DFT results

ScAgSe2 (P-3m1), (10-10) surface, 16.7 Å film
functional: DFT-PBEsol
theoretical direct gap Eg,dir: 0.561 eV

Sn₃Cu₈Sc (P3m1)
functional: HISS
D(E) averaged from about 0.4 eV below to about 0.4 eV above EF: 0.266 states/eV per atom

Ga₆PAs₂Sb₃ (Cm)
functional: MACE-MPA-0 (machine-learned potential)
Debye temperature from elastic constants: 265.8 K

NiCaSiGe₂(100) (I4mm), 4.2 Å film
functional: TM
work function: 4.16 eV

Rh₃Ir₇(100) (C2/m), 13.5 Å film
functional: DFT-r2SCAN
average distance from each atom to its closest neighbor: 2.635 Å
film thickness (nucleus to nucleus): 11.97 Å
minimum atomic pair distance r_min: 2.600 Å

Pd₁₆Ta₂Ti₉ (Cm), close pair
functional: PET-OMat-S (machine-learned potential)
defect–defect interaction energy (negative if attractive): -0.229 eV

TaSn3Se8 (P-3m1), neutral Se-on-Sn antisite (site 2 of 2), 36-atom cell, from the pure elements
functional: r²SCAN+D3(BJ)
energy of formation: 1.87 eV

Nb₅Te₄ (I4/m), Er incorporated on the Nb sublattice (ErNb) (12-fold site), 20% Er
functional: DFT-r2SCAN
D(E) averaged from about 0.4 eV below to about 0.4 eV above EF: 0.692 states/eV per atom
electron spin polarization in an energy window around EF: -34.60 %
total spin magnetic moment of the cell: 2.826 Bohr magnetons
maximum atom-resolved spin moment: 2.892 Bohr magnetons

α-quartz GeO₂ (P3₁21), Ir incorporated on the Ge sublattice (IrGe), 1 in 9
functional: HLE16
total spin magnetic moment of the cell: 1.001 Bohr magnetons
maximum atom-resolved spin moment: 0.651 Bohr magnetons

ZrFe₂O₅ (Cmcm), neutral O self-interstitial (Oᵢ), 48-atom cell
functional: DD-r²SCANH
theoretical largest energy gap near the Fermi level: 2.794 eV
theoretical energy gap between occupied and unoccupied states: 2.794 eV
total spin magnetic moment of the cell: 0.000 Bohr magnetons
maximum atom-resolved spin moment: 4.091 Bohr magnetons

ordered Cd₀.₇₅Hg₀.₂₅Se (Pmc2₁), neutral Hg self-interstitial (Hgᵢ), 32-atom cell, from the pure elements
functional: vdW-DF3-opt2
remark: doubtful: it includes the strain energy of another functional's geometry
energy of formation: 1.26 eV

ZnAu₄ (R3̄m)
functional: DFT-r2SCAN
volume per atom: 16.9 Å^3/atom